Formula	Symmetry	Case	Theory	Remark	Net magnetic moment [μB/atom]
MnW3Co8	P-4m2	-	r²SCAN	-	1.48
cubic Cs3ReH6	Fm-3m	-	SCAN+rVV10	-	0.20
cubic ZrTiCo2	Fm-3m	-	PBEsol	-	0.27
hexagonal NbMnAl	P63/mmc	antiferromagnetic order between adjacent (11-20) planes	HISS	-	0.00
orthorhombic Hf2TiCrN4	Pmm2	-	PBEsol	doubtful: the k-mesh, or the interpolation on it, may be too coarse	0.24
tetragonal Mn2Co4AlGe	P4/mmm	-	MVS	-	1.30
tetragonal Sr2FePbO6	I4/m	-	LDA	not the ground state	0.31
tetragonal PbMn4Se2Te3	I-4m2	-	AM05	-	1.99
tetragonal Re2Co2Pd2GaAl	P-4m2	-	HSE03	-	0.74
hexagonal Mn3IrCu2Al3	P-62m	12 GPa	PBEsol+SOC	-	1.05
La2MnAlSe6	Fm-3m	-	HSE06	-	0.40
triclinic InCrBF6	P1	parallel spins	LDA+U	-	0.44
Cs2FeF6	P-3m1	spins alternating (10-10) planes	LDA	-	0.11
alpha-O	C2/m	initial space group C2/m	rVV10	-	1.00
cubic ReFe2Si	Fm-3m	-	r²SCAN	-	0.71
orthorhombic Ti3V2Co3	Immm	-	PBEsol	-	0.25
orthorhombic Mn2Hg5Ga	Pbam	-	r²SCAN	not the ground state	0.00
Nb6Co7 μ phase	-	-	LDA	-	0.00
CuCr4AlSe8	F-43m	+2% uniaxial strain along [110], other dimensions held	LDA	-	0.85
cubic MnIr2Ge	Fm-3m	-	TM	-	1.25
AlB2-type CrB2	P6/mmm	+3% biaxial strain in the (0001) plane	PBEsol+SOC	-	0.09
trigonal HgMn3Se3Te	P3m1	antiferromagnetic order between adjacent (11-20) planes	r2SCAN+rVV10	-	0.00
Ag2Cr2TiSe6	P-31m	-	PBEsol	-	0.54
trigonal Mn3Fe2Pd	P3m1	cell parameters taken from Mn3Fe2Ni	revTPSS	doubtful: a control may not isolate what it is meant to, or may not be quite as described	2.41